Computed values

r²SCAN+rVV10 gives the (10-10) surface plane of boron nitride (P6₃/mmc) (layered hexagonal structure, 17.3 Å slab, cut between atomic planes 1.44 Å apart, with B and N outermost on both sides, reconstructed in a cell of 2.50 × 13.05 Å) (remark: the clean faces are a reconstruction, which may need heat to form; may depend on the slab's thickness; the slab may have begun to change phase, so it may depend on the thickness; may be a surface state) an E_vac − E_HOMO of 6.32 eV.

r2SCAN meta-GGA gives cleavage fracture along a (111) sheet of H_i defects in carbon (Fd-3m) (36.48 H nm⁻² = 2 H per 2D primitive cell, cell charge q = 0, layer spacing d = 1.54 Å at the cut, H-bearing surface relaxed after cleavage) (remark: may be a surface state) an ionisation potential of the surface with H (vacuum level minus highest occupied level) of 3.61 eV.